Calculated properties

* ordered Mg<sub>0.5</sub>Cd<sub>0.5</sub>Te (P-4m2): AMSET without the carriers' screening of phonons (r2SCAN's bands fitted to HSE06's, with spin-orbit coupling) μ<sub>e</sub> (AMSET, 600 K) 111 cm² V⁻¹ s⁻¹, maximum n-type power factor at 600 K (AMSET) 3.9 μW/(cm K²), AMSET thermopower at n = 10¹⁹ cm⁻³ and T = 600 K -168 μV K⁻¹, ZT at optimal n-type doping (T = 600 K, assumed κ<sub>L</sub>) 0.20, electron mobility μ<sub>e</sub> at 600 K along the second-highest-mobility axis (AMSET) 115 cm² V⁻¹ s⁻¹, inverse electron lifetime due to polar phonons in the impurity-free crystal at 600 K 89.5 per ps
* spinel zinc indate (Fd-3m): AMSET without the carriers' screening of phonons (r2SCAN's bands fitted to HSE06's, with spin-orbit coupling) μ<sub>e</sub> (AMSET, 600 K) 52 cm² V⁻¹ s⁻¹, maximum n-type power factor at 600 K (AMSET) 2.3 μW/(cm K²), AMSET thermopower at n = 10¹⁹ cm⁻³ and T = 600 K -185 μV K⁻¹, ZT at optimal n-type doping (T = 600 K, assumed κ<sub>L</sub>) 0.12, electron mobility μ<sub>e</sub> at 600 K along the second-highest-mobility axis (AMSET) 52 cm² V⁻¹ s⁻¹, inverse electron lifetime due to polar phonons in the impurity-free crystal at 600 K 132.8 per ps
* Al2SiTe (I-42d), temperature: 600, carriers: electrons, doping: 19: AMSET, without screening, in r2SCAN with spin-orbit coupling μ<sub>e</sub> (AMSET, 600 K) 72 cm² V⁻¹ s⁻¹, AMSET thermopower at n = 10¹⁹ cm⁻³ and T = 600 K -386 μV K⁻¹, maximum n-type power factor at 600 K (AMSET) 28.6 μW/(cm K²)
* Cu<sub>2</sub>AlBS<sub>4</sub> (I-4): AMSET without the carriers' screening of phonons (r2SCAN's bands fitted to HSE06's, with spin-orbit coupling) μ<sub>e</sub> (AMSET, 600 K) 76 cm² V⁻¹ s⁻¹, maximum n-type power factor at 600 K (AMSET) 11.6 μW/(cm K²), AMSET thermopower at n = 10¹⁹ cm⁻³ and T = 600 K -285 μV K⁻¹, ZT at optimal n-type doping (T = 600 K, assumed κ<sub>L</sub>) 0.40, electron mobility μ<sub>e</sub> at 600 K along the second-highest-mobility axis (AMSET) 86 cm² V⁻¹ s⁻¹, inverse electron lifetime due to polar phonons in the impurity-free crystal at 600 K 47.3 per ps